Computed values

| crystal | system | functional | remark | weakest principal silicon-29 hyperfine coupling [MHz] | ²⁹Si principal hyperfine coupling constant (intermediate in magnitude) [MHz] | largest-magnitude principal value of the ²⁹Si hyperfine tensor [MHz] |
|---|---|---|---|---|---|---|
| silicon (Si) | vacancy-oxygen pair (v(Si)–O(i)), charge +1, spin 1/2, about C2v symmetry, nucleus: Si with 4 Si at 2.35 to 2.38 Å, 3.63 Å from the atom with the most spin, mean of 2 alike | hybrid DFT (HSE06) | the isotropic part lacks core polarization | -17.6 | -19.1 | -23.6 |